Simulation summary

a Si dangling bond (backed by three O) near the interface of SiO2 on Si(110), 4.3 Å into the amorphous SiO2 from interface 2; HISS (remark: one site in one model; one charge is only metastable; the same calculation in HSE06 missed its lab check); ε(0/-1) − E_VBM, Si: 2.40 eV
a-In-Zn-O (cation ratio In:Zn = 2:1), O atom (bonded to 3 In and 1 Zn; 3.73 Å from the defect) at interstitial H (charge +1; as a hydroxyl; nearest metals Zn at 2.7 Å, In at 2.7 Å, In at 2.9 Å, Zn at 3.0 Å and In at 3.2 Å); HSE06 on r²SCAN geometries (remark: such values missed their lab check; a learned potential made the glass; the sign means little, as η is near 1); ¹⁷O quadrupolar coupling constant C_Q: -2.41 MHz
monoclinic HfO2 [P21/c], As on O's site, charge +2, spin 1/2, on the O site with 3 Hf at a mean 2.08 Å, about C1 symmetry, nucleus: O with 3 Hf at 2.09 to 2.21 Å and 1 As at 2.25 Å, 2.25 Å from the atom with the most spin; r²SCAN on HSE06 geometries (remark: this charge is never the stable one); eQV_zz/h at the ¹⁷O nucleus: 2.20 MHz; Voronoi spin population of the atom: 0.058 electrons
a-In-Ga-O (cation ratio In:Ga = 3:1), O atom (bonded to 3 In; 2.71 Å from the defect) at an O vacancy holding two H (charge 0; as two H on metals; the missing O was bonded to 1 In and 2 Ga; nearest metals Ga at 1.9 Å, Ga at 2.0 Å, In at 2.3 Å, In at 3.2 Å and Ga at 3.2 Å); r²SCAN (remark: not checked against measurements; a learned potential made the glass; with the core hole its sign may differ); ΔE_B(O 1s, initial state) with respect to the pristine-film O average: -0.47 eV; O 1s binding energy shift in the initial-state approximation, relative to the same atom without the defect: 0.01 eV
formation of CH2SH⁻ and neutral CH2SH by electron attachment to gas-phase HSCH2CH2SH, parent molecule: 1,2-ethanedithiol; PBE0-D3(BJ)//ωB97X-D3(BJ) (remark: not checked against measurements); 0 K thermochemical threshold energy: 2.71 eV
gas-phase dissociative ionization e⁻ + Si(NMe2)2(NEtMe) → Si(NMe2)2⁺ + NEtMe + 2 e⁻; ωB97M-V//ωB97X-D3(BJ) (remark: not checked against measurements); 0 K thermochemical threshold energy: 9.41 eV
monoclinic HfO2(001) between Ti3AlC(001) electrodes, Hf atom (bonded to 5 O at 2.03 to 2.35 Å and 1 Al at 3.03 Å; bonded to the added O; 2.6 Å into the monoclinic HfO2(001) from the electrode's outer plane) at interstitial O (2.1 Å into the monoclinic HfO2(001) from the electrode's outer plane) in a stack; r²SCAN ΔSCF (remark: atoms' shifts narrowly missed their lab check; one small model of the interface; includes a wider rearrangement of the stack; the stack's own moments are left out; a final state screened by an electron from the metal, up to 1 eV under the poorly screened one; the oxide's binding energies are probably too high); Hf 4f chemical shift with respect to HfF4 vapour (solid's binding energy from the Fermi level, vapour's from the vacuum level): -8.91 eV
bare Mo(110), reaction C7H5O* + H2 → benzaldehyde + H* at a full inhibitor layer of benzaldehyde (bound by benzaldehyde → C7H5O* + ½ H2; 2.0 per nm²), 1.54 nm² cell; RPBE//r²SCAN+rVV10 (remark: r2SCAN+rVV10 missed its lab check on layers' densities and losses; a barrierless path may exist; the saddle covers only part of the step; the saddle may be that of another motion; the top comes before the co-reactant splits); energy barrier with respect to the adsorbed state: 0.13 eV; transition-state energy relative to the separated reactants: 0.24 eV; largest step barrier relative to a minimum on the path: 0.76 eV
Al-terminated θ-CuAl2(110) / about 10 Å of melt-quenched TiN / Al-terminated θ-CuAl2(110) junction, ensemble mean of 3 small samples, stack listed upward from the bottom, close-packed rows parallel; r²SCAN + Landauer transport (remark: this method missed its lab check on sharp joins of pure metals; a learned potential made the glass; may not be converged); specific resistance: 5.43 fΩ m²
I transfer from adsorbed SiClI3 to the Si/Ti-terminated C54-TiSi2(131) surface (unit cell with a < b < c) to give SiClI2* and I*; rev-vdW-DF2 (remark: this method missed its lab check; it probably has a faster way to split; no saddle, as the path falls straight to the products; a reactant or product has no intact minimum); apparent barrier along the proposed path, referenced to the gas-phase reactant: -2.87 eV
(0001)-oriented β-Si3N4 with surface concentrations of 6.0 × 10¹⁴ NH2/cm² and 6.0 × 10¹⁴ NH/cm², surface N atom (bonded to 2 H and Si, and to Ga of the adsorbate; donating an H bond to N; level with the adsorbate-free surface's top heavy atom) beside the adsorbed product of the step N-H* + GaEt3 → N-GaEt2* + C2H6, adsorbed at an areal density of 0.67/nm²; r²SCAN on r²SCAN+rVV10 geometries (remark: the product may have lower forms); ground-state Bader charge of N: -1.60 e; Bader atomic charge q(N) in the core-hole final state, hole charge counted: -1.45 e
elementary step SiBrI* + * → SiI* + Br* on tetragonal MoSi2(112) with Si termination; harmonic transition-state theory on r²SCAN+rVV10//rev-vdW-DF2 (remark: the same calculation in rev-vdW-DF2 missed its lab check on barriers; the surface itself rearranges); log10 of the reverse rate constant in s⁻¹ at 300 °C, per site at unit coverages: 6.9
monoclinic ZrO2(-111) with a bridging hydroxyl coverage of 4.5 OH/nm², reaction O-H* + MoO2Cl2 → O-MoO2Cl* + HCl (first ligand exchange), 1.33 nm² supercell; rev-vdW-DF2//r²SCAN+rVV10 (remark: r2SCAN+rVV10 missed its lab check on barriers); activation energy with respect to the adsorbed reactant: 0.45 eV; transition-state energy relative to the separated reactants: -1.69 eV; barrier for the back reaction of the adsorbed products: 0.33 eV; E_a,overall incl. desorption (largest energy increase from any state to a later one): 0.47 eV
gas-phase dissociative electron attachment e⁻ + MnMe(CO) → Mn(CO)⁻ + CH3; CCSD(T)//ωB97X-D3(BJ) (remark: not checked against measurements; spin-contaminated; a structure keeps a stray imaginary mode); 0 K thermochemical threshold energy: 1.72 eV
two-atom system of uncharged Na and Ar in free space, lowest-energy state found, with respect to the isolated atoms; scalar-relativistic CCSD(T) (remark: not checked against measurements); E_int at R = 0.125 Å: 10075.4 eV; E_int at R = 0.15 Å: 7402.3 eV; E_int at R = 0.2 Å: 4321.4 eV; E_int at R = 0.25 Å: 2715.1 eV; E_int at R = 0.3 Å: 1820.6 eV; E_int at R = 0.35 Å: 1293.2 eV
wurtzite AlN with Er on 8.33% of the cation sites, stress-free, one quasi-random Al44Er4N48 cell; LDA (remark: the same calculation in r2SCAN+rVV10 missed its lab check); ion-clamped dielectric constant perpendicular to c: 4.75; extraordinary component of the high-frequency dielectric tensor, E ∥ c: 4.95